Simulation summary

At the DFT-r2SCAN level, triclinic CdNp$_{4}$O$_{12}$ [P$\bar{1}$, No. 2] shows a hole effective density of states (Nv) at 300 K of 6.5e+20 cm^-3, a valence-band separation E$_{v1}$ − E$_{v2}$ within the VBM spin channel of 0.01 eV and an energy distance to the opposite-spin VBM of 0.84 eV. At the DFT-r2SCAN level, MgCd2PuO6 [R3] shows a hole effective density of states (Nv) at 300 K of 9.4e+20 cm^-3, a valence-band separation E$_{v1}$ − E$_{v2}$ within the VBM spin channel of 0.69 eV and an energy distance to the opposite-spin VBM of 0.87 eV. At the r2SCAN+U level, SrMnCr2O8 [P-3m1] shows a hole effective density of states (Nv) at 300 K of 9.4e+20 cm^-3, a valence-band separation E$_{v1}$ − E$_{v2}$ within the VBM spin channel of 0.00 eV and an energy distance to the opposite-spin VBM of 1.08 eV. At the r2SCAN+U level, monoclinic CaV$_{4}$O$_{8}$ [C2/m, No. 12] shows a hole effective density of states (Nv) at 300 K of 7.1e+19 cm^-3, a valence-band separation E$_{v1}$ − E$_{v2}$ within the VBM spin channel of 0.23 eV and an energy distance to the opposite-spin VBM of 2.43 eV. According to r2SCAN+U, triclinic CsMn(HSO$_{4}$)(SO$_{4}$)·2H$_{2}$O [P1, No. 1] has a hole effective density of states (Nv) at 300 K of 5.6e+20 cm^-3, a valence-band separation E$_{v1}$ − E$_{v2}$ within the VBM spin channel of 0.15 eV and an energy distance to the opposite-spin VBM of 1.24 eV. According to DFT-r2SCAN, Na2TcCl2F4 [C2/m] has a hole effective density of states (Nv) at 300 K of 1.1e+20 cm^-3, a valence-band separation E$_{v1}$ − E$_{v2}$ within the VBM spin channel of 0.24 eV and an energy distance to the opposite-spin VBM of 0.86 eV. According to r2SCAN+rVV10, monoclinic C$_{4}$H$_{12}$CuN$_{2}$O$_{4}$ [P2$_{1}$/c, No. 14] has a hole effective density of states (Nv) at 300 K of 5e+20 cm^-3, a valence-band separation E$_{v1}$ − E$_{v2}$ within the VBM spin channel of 0.00 eV and an energy distance to the opposite-spin VBM of 0.71 eV. According to DFT-r2SCAN, tetragonal ordered Sr$_{0.5}$Ca$_{0.5}$TcO$_{4}$ [I$\bar{4}$, No. 82] has a hole effective density of states (Nv) at 300 K of 7.7e+20 cm^-3, a valence-band separation E$_{v1}$ − E$_{v2}$ within the VBM spin channel of 2.76 eV and an energy distance to the opposite-spin VBM of 0.15 eV. At the DFT-r2SCAN level, CaLaO2(O2) [Cm] shows a hole effective density of states (Nv) at 300 K of 6.7e+19 cm^-3, a valence-band separation E$_{v1}$ − E$_{v2}$ within the VBM spin channel of 0.43 eV and an energy distance to the opposite-spin VBM of 0.32 eV. At the r2SCAN+rVV10 level, RbNa2Np3S8 [Cm] shows a hole effective density of states (Nv) at 300 K of 3.3e+20 cm^-3, a valence-band separation E$_{v1}$ − E$_{v2}$ within the VBM spin channel of 0.00 eV and an energy distance to the opposite-spin VBM of 0.59 eV. According to r2SCAN+U, monoclinic KMnF$_{4}$·H$_{2}$O [C2/c, No. 15] has a hole effective density of states (Nv) at 300 K of 1.3e+21 cm^-3, a valence-band separation E$_{v1}$ − E$_{v2}$ within the VBM spin channel of 0.00 eV and an energy distance to the opposite-spin VBM of 0.33 eV. At the r2SCAN+U+rVV10 level, trigonal TlNiCoCl$_{6}$ [P312, No. 149] shows a hole effective density of states (Nv) at 300 K of 3.1e+19 cm^-3, a valence-band separation E$_{v1}$ − E$_{v2}$ within the VBM spin channel of 0.47 eV and an energy distance to the opposite-spin VBM of 0.16 eV. According to DFT-r2SCAN, monoclinic Ba$_{3}$ScAl$_{2}$O$_{8}$ [C2/m, No. 12] has a hole effective density of states (Nv) at 300 K of 3.1e+20 cm^-3, a valence-band separation E$_{v1}$ − E$_{v2}$ within the VBM spin channel of 0.00 eV and an energy distance to the opposite-spin VBM of 0.02 eV. According to r2SCAN+U, orthorhombic SnVF$_{4}$ [Cmmm, No. 65] has a hole effective density of states (Nv) at 300 K of 4.1e+20 cm^-3, a valence-band separation E$_{v1}$ − E$_{v2}$ within the VBM spin channel of 0.17 eV and an energy distance to the opposite-spin VBM of 1.84 eV. At the r2SCAN+rVV10 level, C16H20Gd2O20S2 [P-1] shows a hole effective density of states (Nv) at 300 K of 3.4e+20 cm^-3, a valence-band separation E$_{v1}$ − E$_{v2}$ within the VBM spin channel of 0.02 eV and an energy distance to the opposite-spin VBM of 0.01 eV. At the r2SCAN+U+rVV10 level, triclinic RbCo$_{2}$PdBr$_{8}$ [P$\bar{1}$, No. 2] shows a hole effective density of states (Nv) at 300 K of 4.1e+19 cm^-3, a valence-band separation E$_{v1}$ − E$_{v2}$ within the VBM spin channel of 0.41 eV and an energy distance to the opposite-spin VBM of 0.37 eV. According to DFT-r2SCAN, tetragonal Eu$_{2}$ZnO$_{2}$BrCl [I4mm, No. 107] has a hole effective density of states (Nv) at 300 K of 1.2e+21 cm^-3, a valence-band separation E$_{v1}$ − E$_{v2}$ within the VBM spin channel of 0.00 eV and an energy distance to the opposite-spin VBM of 1.97 eV. At the r2SCAN+U level, rhombohedral SrCo(SeO$_{4}$)$_{2}$ [R$\bar{3}$, No. 148] shows a hole effective density of states (Nv) at 300 K of 7e+20 cm^-3, a valence-band separation E$_{v1}$ − E$_{v2}$ within the VBM spin channel of 0.09 eV and an energy distance to the opposite-spin VBM of 0.32 eV. According to r2SCAN+rVV10, monoclinic CsTl$_{2}$U$_{3}$S$_{8}$ [Cm, No. 8] has a hole effective density of states (Nv) at 300 K of 5.1e+20 cm^-3, a valence-band separation E$_{v1}$ − E$_{v2}$ within the VBM spin channel of 0.02 eV and an energy distance to the opposite-spin VBM of 1.03 eV. According to r2SCAN+U, Rb4UBr7 [C2/m] has a hole effective density of states (Nv) at 300 K of 4.3e+20 cm^-3, a valence-band separation E$_{v1}$ − E$_{v2}$ within the VBM spin channel of 0.00 eV and an energy distance to the opposite-spin VBM of 2.10 eV. According to r2SCAN+U+rVV10, rhombohedral MgNiBr$_{4}$ [R$\bar{3}$m, No. 166] has a hole effective density of states (Nv) at 300 K of 2.7e+20 cm^-3, a valence-band separation E$_{v1}$ − E$_{v2}$ within the VBM spin channel of 0.00 eV and an energy distance to the opposite-spin VBM of 0.24 eV. At the r2SCAN+rVV10 level, C9H12Cl2CuN4 [P-1] shows a hole effective density of states (Nv) at 300 K of 4.4e+20 cm^-3, a valence-band separation E$_{v1}$ − E$_{v2}$ within the VBM spin channel of 0.00 eV and an energy distance to the opposite-spin VBM of 0.28 eV. According to r2SCAN+U+rVV10, MnO2 [R-3m] has a hole effective density of states (Nv) at 300 K of 1.3e+21 cm^-3, a valence-band separation E$_{v1}$ − E$_{v2}$ within the VBM spin channel of 0.00 eV and an energy distance to the opposite-spin VBM of 0.17 eV. According to r2SCAN+rVV10, monoclinic C$_{10}$H$_{10}$N$_{12}$NiO$_{2}$ [P2$_{1}$/c, No. 14] has a hole effective density of states (Nv) at 300 K of 5.4e+20 cm^-3, a valence-band separation E$_{v1}$ − E$_{v2}$ within the VBM spin channel of 0.00 eV and an energy distance to the opposite-spin VBM of 0.41 eV.